Simulation summary

We ran HSE06 ΔSCF on a Si atom (bonded to 2 O at 1.64 to 1.69 Å and 2 N at 1.69 to 1.77 Å; bonded to the added N; 1.7 Å into the amorphous Si4O5N2 from the interface) at an O vacancy with added NH (charge 0; 0.2 Å into the amorphous Si4O5N2 from the interface) in a stack of Si$_4$O$_5$N$_2$ film on the Si(001) substrate (remark: atoms' shifts narrowly missed their lab check; one small model of the interface; the frozen core made Si's shifts 12% too large in test molecules) and found that its Si 2p core-level shift relative to the same atom in the defect-free structure is -0.44 eV. When the reaction Rh(CH2CHCH2)(CO)2* → Rh(CH2CHCH2)(CO)* + CO* on Si-terminated MnP-type RhSi(011) (axes b < a < c) precovered with 7.6 I per nm² (slab cell with a surface area of 1.58 nm²) is calculated with optB88-vdW//rev-vdW-DF2 (remark: the same calculation in rev-vdW-DF2 missed its lab check on clean surfaces' barriers; an adsorbed state may be short-lived), the intrinsic activation energy of the surface step, from the adsorbed reactant is 1.09 eV. When Ba-doped tetragonal (P42/nmc) Hf$_{0.5}$Zr$_{0.5}$O$_2$ with Ba on 3.12% of cation sites and compensating vacancies on 1.56% of O sites (ε$_{xx}$ = ε$_{yy}$ = -3% referred to the polar phase's (001) plane, this phase's own lowest-energy orientation, one SQS realization, Zr$_{16}$Hf$_{15}$BaO$_{63}$) is calculated with r2SCAN+rVV10 (remark: the tetragonal cell is distorted, and is tetragonal only on average), the average biaxial film stress σ$_f$ (compressive negative) is -10.2 GPa. We ran rev-vdW-DF2 on CHOH on C$_2$H$_5$/Ru(0001) at a precoverage of 4.9 C$_2$H$_5$/nm² (slab cell with a surface area of 1.02 nm²) (remark: the layer rearranges into a higher form than its reference, and a lower one may exist; an adsorbed state may be short-lived; the layer has a lower arrangement that the search missed; the search may have missed a lower arrangement of the layer) and found that its d$_{min}$(C–Ru), adsorbate C to surface Ru is 2.05 Å, its d$_{min}$(H–Ru), adsorbate H to surface Ru is 1.75 Å, its internal C-H bond length of the adsorbate is 1.25 Å, its internal C-O bond length of the adsorbate is 1.40 Å and its internal O-H bond length of the adsorbate is 0.98 Å. We ran rev-vdW-DF2 on the band of the C-C stretch of CH bonded to two C and Mg (mixed with the bend of CH bonded to two C and Mg; the higher in wavenumber of 2 such; 2 modes per cell) at the reacting site after the step O-SiMe3* + MgCp2 → O-Mg(C5H5)* + Si(C5H5)Me3 (earlier: SiMe3(NMe2) binds at O-H and loses NMe2 as HNMe2) on (101)-oriented alpha-cristobalite SiO$_2$ with 4.9 Q3 Si-OH surface sites per nm² (1.6 nm² per periodic cell) (remark: the product may have lower forms) and found that its ⟨d⟩ of the stretching bonds is 1.424 Å. We ran r2SCAN ΔSCF on r2SCAN+rVV10 geometries on a C atom (bonded to 3 F and C; one of 2 alike) of intact adsorbed hexafluoroacetylacetone (enol) on bare (10$\bar{1}$0) face of AlN (surface concentration Γ = 1.08 nm⁻²) (remark: not checked against measurements; at best metastable, as a reacted form is lower) and found that its initial-state part of the C 1s shift (relative to C bonded to 3 F and C in gaseous Hhfac, a mean over 2 such atoms) is 0.19 eV. When outward diffusion of N at the Si-terminated IrSi(011) surface (axes b < a < c, the most weakly bound atom of an adsorbed layer of 5.1 N atoms/nm² (4 per cell), with the others left on the surface, from its most stable site 2.15 to 4.3 Å deep to that up to 2.15 Å deep) is calculated with rev-vdW-DF2 (remark: not checked against measurements; the layer reconstructs the surface, and other reconstructions may be lower; a whole plane shifted sideways, so it may depend on the slab's size), the overall electronic energy barrier (w/o ZPVE) is 1.81 eV, the change in the energy barrier on including zero-point energy is -0.05 eV and the ν$_0$(300 °C) is 1e+13 s⁻¹. When a single Cu adatom on two layers of pseudomorphic Zn on Cu(100) is calculated with DFT (PBEsol) (remark: not checked against measurements; the adatom is metastable, as it's lower once it enters or rearranges the surface; it may sink or react before it hops; the adatom is partly embedded, or the surface buckles under it; the added element's arrangement is assumed), the exchange diffusion barrier with a surface atom is 0.255 eV. When the etch step *GaF2 + HF(g) → *GaF2-F + H (on 1 As), where F is shared with Ga (HF splitting its H-F bond; once the site has reacted with 2 HF) on bare (110)-oriented GaAs substrate (A$_{cell}$ = 1.35 nm²) is calculated with r2SCAN+rVV10 (remark: its k-points omit Γ, so the gap may be too wide), the position of the slab's highest filled level prior to reaction, with the vacuum level set to zero is -6.06 eV and the lowest unoccupied level of the slab relative to the vacuum level before reaction is -4.32 eV. We ran PBEsol ΔSCF on r2SCAN+rVV10 geometries on an F atom (in F2N; bonded to N; accepting an H bond from O; one of 2 alike) of reacted NF3 (split into F2N (on Ge) and F (on Si)) on Si$_{0.5}$Ge$_{0.5}$(100) with Si–OH and Ge–H on every dimer, alternating sides along the dimer row (surface concentration Γ = 0.82 nm⁻²) (remark: one random arrangement of the alloy; other products may be lower; less sure, as electrons probably drifted into a level that the hole pulls down) and found that its F 1s core ionization energy (relative to the vacuum level of the surface with no adsorbate, calibrated using one experimental peak) is 690.34 eV. When Ti-site Al at the Σ5 (310)[001] symmetric tilt grain boundary of cubic rock-salt TiN (Γ = 1/0.57 atoms/nm²) is calculated with DFT (PBEsol) (remark: not checked against measurements), the segregation energy at the most stable site, relative to a substitutional site in bulk TiN (negative = favorable segregation) is -0.06 eV. We ran HSE06 hybrid DFT on interstitial Au in ferroelectric LiTaO3 (R3c) (with the pure elements as reservoirs) (remark: a lower state may be missing; an unsure finite-size correction; the guest may have taken a host atom's site; not checked against measurements) and found that its defect formation energy of the +5 charge state for E$_F$ at the valence band edge is -6.87 eV. When phosphorus (Cmce, #64) (A17 type, a < c < b, [100] tensile loading with all other stress components relaxed) is calculated with r2SCAN+rVV10 (remark: past the first instability in r2SCAN+rVV10), the transverse strain along [010] at 22.5% tensile strain is -5.4 %, the transverse strain along [010] at 25% tensile strain is -6.5 %, the transverse strain along [010] at 27.5% tensile strain is -7.2 % and the transverse strain along [010] at 30% tensile strain is -8.1 %. We ran B3LYP-D4/C-PCM on the intermediate in the aqueous oxidation of the Si-Si bond of SiH2-Si on an edge of a ten-atom cage cut from silicon and capped with H, as on a (100) face (a cluster model of silicon) by ClO⁻ (3 further explicit waters, etchant at 1 mol/L, multistep oxidation; at this point: adduct) and found that its r(Si–Si_leaving) is 2.370 Å, its new Si–O bond length is 1.981 Å and its angle θ between the newly formed bond and the bond to the leaving group (LG) is 83 deg. We ran r2SCAN molecular dynamics on the recoil ejection of Ga from the surface of β-phase Ga$_2$O$_3$(010), clean and reconstructed (single trajectory, 20.55 eV given to the Ga 0.29 Å lower than the top atom of the slab (4 Ga-O bonds to the surface), directed 50° off the outward normal along a random unobstructed azimuth, 1.37 nm² lateral cell, 0 K) and found that its atomic-sphere magnetic moment of the Ga at t = 97.96 fs is 0.00 μ_B, its atomic-sphere magnetic moment of the Ga at t = 117.53 fs is 0.03 μ_B and its atomic-sphere magnetic moment of the Ga at t = 139.33 fs is 0.08 μ_B. We ran HSE06 hybrid DFT on N on Si's site next to Se on Si's site in diamond cubic Si (Fd-3m) (in its lowest form at each charge) and found that its V$_{rel}$ (q = +1, E$_F$ = VBM) is -16.6 Å^3, its ΔV$_{rel}$ (q = +1, E$_F$ = E$_C$) is -19.5 Å^3, its change in formation energy per unit tensile biaxial strain in the (001) plane for charge state +1 with the Fermi level at the valence band maximum is 128 meV/%, its lowest slope of formation energy vs. tensile strain among defect orientations, uniaxial stress along [110], charge +1, Fermi level at the valence band maximum is -26 meV/% and its maximum strain derivative of the defect formation energy over orientations, uniaxial tension along [110], charge state +1, Fermi level at the VBM is 145 meV/%. We ran rev-vdW-DF2 on surface reaction SiH$_3$N(CH$_3$)$_2$* → N(CH$_3$)$_2$* + SiH$_3$* over Si-terminated tetragonal WSi$_2$(112) pre-covered by 12.9 O atoms per square nanometre (slab cell with a surface area of 1.24 nm²) (remark: this method missed its lab check on clean surfaces' barriers; the surface itself rearranges; may include a further rebuilding of the surface) and found that its intrinsic activation energy of the surface step, from the adsorbed reactant is 1.79 eV and its E$_a$,app (from the gas-phase reactant) is 0.31 eV. When atomic F on the Si/Ti-terminated Ti5Si3(0001) surface (2.1 F atoms/nm², most stable site) is calculated with r2SCAN+rVV10 on rescaled rev-vdW-DF2 geometries (remark: the same calculation in rev-vdW-DF2 missed its lab check on pure metals; the slab may have a lower magnetic state; not fully relaxed), the energy of HF(g) → adsorbed F + ½ H$_2$(g), negative if exothermic is -2.84 eV. When a Ga atom (bonded to 5 O at 1.83 to 2.29 Å) in amorphous indium gallium zinc oxide with an atomic ratio of In:Ga:Zn = 1:1:2 (melt-quench model no. 8, without defects) is calculated with LAK on r2SCAN geometries (remark: such values missed their lab check; a learned potential made the glass), the NQCC C_Q for Ga-71 is 17.3 MHz. We ran PW6B95-D3(BJ)//ωB97X-D3(BJ) on the gas-phase reaction Rh(CH$_2$CHCH$_2$)$_3$ + CH$_3$SH → Rh(CH$_2$CHCH$_2$)$_2$(CH$_3$S) + CH$_3$CHCH$_2$ (remark: the same calculation in ωB97M-V missed its lab check on transition metals' reaction enthalpies) and found that its molar reaction enthalpy Δ$_r$H at T = 298 K is -22.9 kJ mol⁻¹. We ran DD-r2SCAN on bismuth replacing aluminum in rhombohedral perovskite AlLaO3 (N↑ − N↓ equivalent to 0 μB at q = +2 and 1 μB at q = +1) (remark: one charge is never the lowest (negative U)) and found that its transition level ε(+2/+1) measured from the VBM is 3.59 eV and its transition level ε(+2/+1) measured down from the CBM is 2.66 eV. We ran HSE06 on r2SCAN+rVV10 geometries on 2H-WSe2 (P63/mmc) with Cl on 2.08% of the Se sites (6.7×10²⁰ cm⁻³) (bulk layered crystal, periodic array of neutral dopants, at the undoped r2SCAN+rVV10 lattice, no spin-orbit coupling) (remark: not checked against measurements) and found that its E$_V$(doped) − E$_V$(undoped) with the host cores aligned is -0.030 eV, its Bloch character retained by the valence band edge is 99 %, its Cl character at the top of the valence band is 0.2 %, its energy shift of the bottom of the conduction band on doping, with the cores of the host atoms lined up is -0.065 eV, its conduction-band-edge spectral weight after doping is 95 % and its Cl contribution to the conduction band minimum is 1.4 %. We ran ωB97X-D3(BJ) on the transition state of the gas-phase protolysis Mo((CH3)3CN)2Cl2 + HI → Mo((CH3)3CN)2ClI + HCl (along the singlet reaction coordinate) and found that its imaginary frequency magnitude is 468 cm^-1 and its net charge of the first reactant fragment from Hirshfeld population analysis is -0.01 e. When O interstitial in amorphous In-Ga-Zn-O (In:Ga:Zn = 10:1:1) (site adopting a peroxide structure at charge 0, where one O sits 2.12 Å from In and 2.15 Å from Ga, and the other 2.17 and 2.18 Å from two In, electron chemical potential at the CBM, energies relative to ½O$_2$) is calculated with HSE06 hybrid DFT (remark: a learned potential made the glass; not checked against measurements, and a related check on crystals missed; one site in one model; includes a lasting rearrangement of the glass), the formation energy in charge state -2 is -0.52 eV. When gaseous Pt(MeCp)Me2(NH2)⁺ (doublet, cation of: amidodimethyl(methylcyclopentadienyl)platinum) is calculated with ωB97X-D3(BJ), the shortest central atom–ligand distance d(Pt–C) is 2.076 Å, the longest Pt(center)–C(ligand) distance is 2.324 Å, the r(Pt-N) is 1.932 Å, the C–Pt–C interatomic angle is 82 deg, the smallest C-Pt-MeCp angle is 123 degrees and the largest C-Pt-MeCp angle is 124 degrees. We ran PBEsol ΔSCF on r2SCAN+rVV10 geometries on a surface O atom (bonded to H and Zr, and to Si of the adsorbate; 0.4 Å above the adsorbate-free surface's top heavy atom) beside intact adsorbed SiF4 on monoclinic ZrO$_2$($\bar{1}$11) hydroxylated to 4.5 bridged OH groups/nm² (surface concentration Γ = 0.75 nm⁻²) (remark: its lab check passed, but had no case like this; a bond of the surface opens) and found that its O 1s core ionization energy (relative to the vacuum level of the surface with no adsorbate, calibrated using one experimental peak) is 537.29 eV and its ΔBE(O 1s) vs. the substrate peak is 2.46 eV. When the point defect Hg$_{Sn}$ in rutile tin dioxide (P4$_2$/mnm, #136) (net spin moment: 2 μB for charge 0, 1 μB for charge -1) is calculated with HISS (remark: from an extrapolated curve; such barriers missed their lab check, and real ones can be far lower), the classical electron trapping barrier from configuration-coordinate potential energy curves, defect charge 0 before capture is 0.47 eV. We ran PBEsol on rescaled r2SCAN geometries (VASP) on Sb replacing Ga at the coherent twin interface with (111) twin plane in gallium phosphide (F$\bar{4}$3m, #216) (rotational twin, charge state 0) (remark: not checked against measurements) and found that its segregation energy at the site closest to the fault plane (negative = bound) is -0.062 eV and its E$_{seg}$ at the most stable site near the fault, negative for binding is -0.204 eV. When one F atom on free-standing monolayer 1H-WSe2 with one Se vacancy in the upper face is calculated with rev-vdW-DF2 on r2SCAN+rVV10 geometries (remark: barely checked against measurements), the E$_b$ (most stable site, vs. free atom, positive when bound) is 4.26 eV, the formation energy at the deepest site with ½ F$_2$ as reference is -3.09 eV and the energy of the deepest site relative to adsorption on the pristine sheet is -2.32 eV. When the Al$_{Si}$-v$_{N}$ complex in sinoite (disilicon dinitride oxide) (lowest-energy structure taken separately for each charge) is calculated with r2SCAN meta-GGA (remark: the pair may not be bound; not checked against measurements), the V$_{rel}$ (q = -2, E$_F$ = VBM) is 11.8 Å^3, the ΔV$_{rel}$ (q = -2, E$_F$ = E$_C$) is -9.5 Å^3, the change in formation energy per unit tensile biaxial strain in the (001) plane for charge state -2 with the Fermi level at the valence band maximum is -301 meV/% and the strain sensitivity of the charged-state formation energy at the VBM, q = -2, uniaxial tensile stress along [100], signed per unit tensile strain is -121 meV/%. When Cr impurity replacing Hf at the 180° DW on (010) in the polar o-phase (Pca2_1) of Hf$_{0.5}$Zr$_{0.5}$O$_2$ (opposite sign of tetragonal distortion in the two domains, no polar-layer offset, local Pbca structure, cations layered along [001], defect of charge -1 at fractional coordinates (0, 0, 0) of the paraelectric parent, wall area 53 Å² per defect, oxygen crosses the cation plane as the wall moves) is calculated with LDA on r2SCAN+rVV10 geometries (remark: not checked against measurements), the total barrier to moving the same area of domain wall with no defect present is 0.766 eV. When the elementary step CH$_3$C(CH$_3$)OH* + * → CH$_3$C(CH$_2$)OH* + H* on Pt(111) is calculated with harmonic transition-state theory on r2SCAN+rVV10//rev-vdW-DF2 (remark: the same calculation in rev-vdW-DF2 missed its lab check on barriers), the log10(k$_1$/s⁻¹), forward step, T = 200 °C is 6.9, the log10(k$_1$/s⁻¹), forward step, T = 300 °C is 7.9, the log10(k$_1$/s⁻¹), forward step, T = 400 °C is 8.6 and the common logarithm of the rate constant of the back reaction in s⁻¹ per site, at 300 °C and unit coverages is 4.3.